DFT results

Calculations on Y6ScInN8 [C2/m] (+2.25% [001] uniaxial strain) with PBE yield a harmonic average of the effective mass of holes over crystal directions of 0.492 m₀, a strain energy per atom of 5.500 meV/atom and an applied uniaxial stress (σ > 0 for tension) of 5.574 GPa.

With PBE, we obtain for an isolated sheet of Sn3Se4S2 (ε_yy = +2%, other strain components zero, y in-plane and ⊥ shortest lattice vector) a harmonic average of the effective mass of holes over crystal directions of 0.470 m₀, a strain energy per atom of 3.041 meV/atom and a 2D uniaxial stress σ (positive in tension) of 1.153 N/m.

With PBE, we obtain for RbCuMnS2 [I-4m2] (ε_biax = -3% in the (001) plane) (remark: doubtful) a harmonic average of the effective mass of holes over crystal directions of 0.640 m₀.

Calculations on Al4MgZnO8 [F-43m] (+1% biaxial strain in the (111) plane) with PBE yield a harmonic average of the effective mass of holes over crystal directions of 1.035 m₀, a strain energy per atom of 2.363 meV/atom and a mean in-plane stress (negative in compression) of 4.028 GPa.

With WC, we obtain for Mg3ZnO4 [Cmmm] (-1.6% [010] uniaxial strain) (remark: doubtful) a harmonic average of the effective mass of holes over crystal directions of 1.520 m₀.

With PBEsol, we obtain for Si5GeN8 [Pm] (-0.75% [100] uniaxial strain) a harmonic average of the effective mass of holes over crystal directions of 1.064 m₀, a strain energy per atom of 0.551 meV/atom and an applied uniaxial stress (σ > 0 for tension) of -2.064 GPa.

Calculations on WMoO6 [P4cc] with revPBE (remark: doubtful) yield a harmonic average of the effective mass of holes over crystal directions of 1.798 m₀.

With PBE+D3, we obtain for LiI [P63mc] (-1.5% biaxial strain in the (0001) plane) a harmonic average of the effective mass of holes over crystal directions of 0.931 m₀.